Simulation summary

Task: estimate the hybrid DFT (HSE06) result for ordered PbI₁.₅Br₀.₅ [P3m1].
Answer: theoretical lowest direct bandgap 2.95 eV

Q: What does DFT (r2SCAN) give for PbTiO₄ [P4̄2₁m]?
A: The mass per unit volume is 7.28 g/cm^3, the decomposition energy (negative if stable) is 54 meV/atom and the E_coh per atom is 5.24 eV/atom.